Calculated properties

When Y2ScAl in P4/mmm, tetragonal is calculated with r2SCAN, the minimum Y–Al interatomic distance is 3.30 angstrom and the minimum Y–Sc interatomic distance is 3.30 angstrom.
When CsTl2CeF6 in P21/c, monoclinic is calculated with r2SCAN+U, the average volume per atom is 22.8 Å^3/atom.
We ran r2SCAN+rVV10 on Pt3IrTe8 in C2/m, monoclinic and found that its formation energy from the elements is -0.42 eV atom⁻¹.
When NdRu2P2 in I4/mmm, tetragonal is calculated with r2SCAN, the average imaginary part of the interband relative permittivity (800–2500 nm) is 17.
When NbNi6Ge in P-6m2, hexagonal is calculated with r2SCAN, the Ge NQCC (absolute value) is 4.50 MHz and the position of the highest-frequency peak in the germanium NQR spectrum is 0.749 MHz.
We ran r2SCAN on Y2CoRhZn in Imm2, orthorhombic and found that its stiffness matrix element C11 is 138 GPa, its stiffness matrix element C12 is 72.2 GPa, its stiffness matrix element C13 is 82.9 GPa, its stiffness matrix element C22 is 152 GPa, its stiffness matrix element C23 is 51.8 GPa and its stiffness matrix element C33 is 151 GPa.
When CaRhP2O7 in Imma, orthorhombic is calculated with HSE06, the max. abs. magnetic moment per Rh atom (within atomic spheres) is 0.28 μB.
We ran r2SCAN on Sc3Pd2Au3 in P-62m, hexagonal and found that its Im ε_inter at ħω = 0.5 eV is 84, its Im ε_inter at ħω = 0.75 eV is 43, its Im ε_inter at ħω = 1 eV is 33, its Im ε_inter at ħω = 1.25 eV is 29, its Im ε_inter at ħω = 1.5 eV is 21 and its Im ε_inter at ħω = 2 eV is 14.
When TaNb3W2Mo6 in Immm, orthorhombic is calculated with r2SCAN, the absorption cross section per unit volume of a small sphere in water from 400 to 700 nm is 11 μm²/μm³ and the absorption cross section per unit volume of a small sphere in water from 700 to 1350 nm is 3.8 μm²/μm³.
We ran r2SCAN on Sc4Ru2PdGa in R-3m, rhombohedral and found that its average imaginary part of the interband relative permittivity (800–2500 nm) is 47.
We ran r2SCAN on PuIr3B2 in P6/mmm, hexagonal and found that its resistivity–mean free path product along the worst axis is 22.0 ×10⁻¹⁶ Ω m².
We ran r2SCAN on A15 Mo and found that its B0 is 268 GPa. Experiment gives Mo (Im-3m) a bulk modulus of 272.5 GPa (298 K, isothermal).